Simulation summary

1. BaNiO2 (Cmcm), at 600 K: r2SCAN+U κL along a 1.4 W m⁻¹ K⁻¹, b-axis lattice thermal conductivity 1.4 W m⁻¹ K⁻¹, lattice thermal conductivity κl in the c direction 6.1 W m⁻¹ K⁻¹
2. ordered ZnSe0.8S0.2 (R3m, No. 160), at 300 K: r2SCAN phonon thermal conductivity 15 W m⁻¹ K⁻¹, isotopically pure κph 15 W m⁻¹ K⁻¹, κL at 100 nm grain size 6.1 W m⁻¹ K⁻¹, lattice heat diffusivity 8.4 mm²/s, CV per unit volume 1.76 MJ/(m³ K), anharmonic phonon line width in % of frequency (heat-capacity-weighted average) 1.3
3. calcite-type gallium borate (R-3c, No. 167), at 300 K: r2SCAN phonon thermal conductivity 17 W m⁻¹ K⁻¹, isotopically pure κph 17 W m⁻¹ K⁻¹, κL at 100 nm grain size 11 W m⁻¹ K⁻¹, lattice heat diffusivity 5.8 mm²/s, CV per unit volume 2.93 MJ/(m³ K), anharmonic phonon line width in % of frequency (heat-capacity-weighted average) 1.1
4. CuInTe2 (I-42d), at 300 K: r2SCAN+rVV10 phonon thermal conductivity 7.9 W m⁻¹ K⁻¹, isotopically pure κph 8.0 W m⁻¹ K⁻¹, κL at 100 nm grain size 3.7 W m⁻¹ K⁻¹, lattice heat diffusivity 5.9 mm²/s, CV per unit volume 1.35 MJ/(m³ K), anharmonic phonon line width in % of frequency (heat-capacity-weighted average) 1.4 [expt.: thermal conductivity 4.9 W/(m K) (chalcopyrite, 300 K)]
5. chromium(II) oxide (Cccm, No. 66), at 300 K: r2SCAN+U phonon thermal conductivity 50 W m⁻¹ K⁻¹, isotopically pure κph 51 W m⁻¹ K⁻¹, κL at 100 nm grain size 25 W m⁻¹ K⁻¹, lattice heat diffusivity 18 mm²/s, CV per unit volume 2.71 MJ/(m³ K), anharmonic phonon line width in % of frequency (heat-capacity-weighted average) 0.76
6. SrVO2(PO4) (P21/c), at 600 K: r2SCAN κL along a 1.1 W m⁻¹ K⁻¹, b-axis lattice thermal conductivity 1.5 W m⁻¹ K⁻¹, lattice thermal conductivity κl in the c direction 1.6 W m⁻¹ K⁻¹
7. TlTaWO6 (Ima2, No. 46), at 300 K: r2SCAN κL along a 1.7 W m⁻¹ K⁻¹, b-axis lattice thermal conductivity 1.5 W m⁻¹ K⁻¹, lattice thermal conductivity κl in the c direction 1.4 W m⁻¹ K⁻¹
8. nickel stannate (R-3, No. 148), at 600 K: r2SCAN+U phonon thermal conductivity 6.3 W m⁻¹ K⁻¹, isotopically pure κph 6.3 W m⁻¹ K⁻¹, κL at 100 nm grain size 4.1 W m⁻¹ K⁻¹, lattice heat diffusivity 1.8 mm²/s, CV per unit volume 3.45 MJ/(m³ K), anharmonic phonon line width in % of frequency (heat-capacity-weighted average) 3.2
9. AgRhGeS4 (Imma), at 600 K: r2SCAN κL along a 2.4 W m⁻¹ K⁻¹, b-axis lattice thermal conductivity 2.6 W m⁻¹ K⁻¹, lattice thermal conductivity κl in the c direction 2.4 W m⁻¹ K⁻¹
10. Ba3CrNb2O9 (P-3m1, No. 164), at 600 K: r2SCAN+U (remark: metallic, and in good metals electrons carry most of the heat; the lattice part leaves out scattering by electrons, so may be too high) κL along a 4.6 W m⁻¹ K⁻¹, b-axis lattice thermal conductivity 4.6 W m⁻¹ K⁻¹, lattice thermal conductivity κl in the c direction 4.7 W m⁻¹ K⁻¹
11. Sr6CdSn(BO3)6 (R-3, No. 148), at 300 K: r2SCAN κL along a 1.7 W m⁻¹ K⁻¹, b-axis lattice thermal conductivity 1.7 W m⁻¹ K⁻¹, lattice thermal conductivity κl in the c direction 2.1 W m⁻¹ K⁻¹
12. CrGeNbO6 (P4_2nm, No. 102), at 600 K: r2SCAN+U phonon thermal conductivity 6.5 W m⁻¹ K⁻¹, isotopically pure κph 6.6 W m⁻¹ K⁻¹, κL at 100 nm grain size 5.1 W m⁻¹ K⁻¹, lattice heat diffusivity 1.8 mm²/s, CV per unit volume 3.64 MJ/(m³ K), anharmonic phonon line width in % of frequency (heat-capacity-weighted average) 3.4